Calculated properties

Within r²SCAN, a hafnium self-interstitial in hafnium monosilicide [Pnma] (Hf-Hf dumbbell on Hf's site, lowest such form found) is found to have a relaxation volume in a 96-site supercell of 31.4 Å^3 and a Q_Bader(Hf_i) of 0.40 e.
Within rev-vdW-DF2, gaseous Ga(iPr-amd)2Cl (from the crystal with space group C2/c, 2 formula units per primitive cell) is found to have a molecular dipole moment of 4.72 D, a mean distance between bonded gallium and chlorine atoms of 2.227 angstrom and a mean distance between bonded gallium and nitrogen atoms of 2.052 angstrom.
In,Nb-codoped polar orthorhombic HfO2 (Pca2₁) with 12.5% In and 12.5% Nb on the cation sites (stress-free, one quasi-random Hf24In4Nb4O64 cell) was studied in HSE, where its mean strain-clamped static permittivity, electronic plus ionic equals 23.5, its εaa(0) at fixed strain, a being the long axis equals 19.9, its b-axis static k value at fixed strain equals 25.6 and its clamped static relative permittivity along the polar axis c equals 24.9.
Within rev-vdW-DF2, the reaction Ru(Me-amd)2(CO)2(g) + Si2H6(g) → Ru(s) + 2 SiH3N(C(CH3)(NCH3))(CH3)(g) + 2 CO(g) (Me-amd: N,N'-dimethylacetamidinate) (remark: this method missed its lab check, putting depositions too far uphill) is found to have a reaction energy from total electronic energies of 0.79 eV, a ΔrG at 200 °C, pi = 1 bar for every gas of -0.67 eV, a ΔrG at 300 °C, pi = 1 bar for every gas of -0.96 eV and a ΔrG at 400 °C, pi = 1 bar for every gas of -1.24 eV.
the aqueous oxidation of the Si-H bond of Si(OSiH3)3-H (a cluster model of silicon's native oxide) by peracetic acid with HF (3 further explicit waters, etchant at 1 mol/L, its parts already together, multistep oxidation) was studied in ωB97M-V/SMD//B3LYP-D4 (remark: this method missed its lab check), where its free energy of the pre-reaction complex with respect to the isolated reactants at 25 °C equals 32.5 kJ/mol, its Gibbs energy of the addition intermediate at 25 °C measured from the isolated reactants equals 76.7 kJ/mol, its Gibbs energy of the second transition state relative to the separated reactants (H-O forms, Si-H breaks, O-O breaks and 2 H transfers, 25 °C) equals 114.9 kJ/mol and its Gibbs energy ΔG of the post-reactive complex relative to the reactants at infinite separation (25 °C) equals -425.7 kJ/mol.
Within GGA-PBEsol, oxygen at the coincidence-lattice interface between the (111) face of Cu and the (0001) face of Ti (one solute atom per 0.66 nm², matched at 4:3 surface cells, rotated by 30°, Ti strained by -0.6% and -0.6%) (remark: the same calculation in r2SCAN missed its lab check; an idealized interface, with no sites tried inside the Ti; the conductor would break within itself first) is found to have a Rice-Wang change in cleavage work per impurity atom (negative when embrittling), impurity left on the Cu side of the cleaved interface of 2.74 eV.
Within HSE, Al_In + H near the a-Al2O3/bixbyite-In2O3(001) interface (1.1 Å into the bixbyite In2O3 from interface 1) (remark: one site in one model; not checked against measurements) is found to have an energy change on passivation, with atoms drawn from or returned to molecular H2 and the Fermi energy at the bandgap center of bixbyite-phase In2O3 (negative if energy is released) of -2.54 eV.
Within DD-r²SCAN, a substitutional technetium impurity at the silicon site in beta-silicon nitride (in its lowest form at each charge) (remark: not checked against measurements) is found to have a charge-state transition level (0/1-) referenced to the VBM of 3.69 eV, a dε(0/-1)/dP, referenced to the VBM of 6 meV/GPa and a pressure derivative of the (0/-1) level depth below the conduction-band minimum of 8 meV/GPa.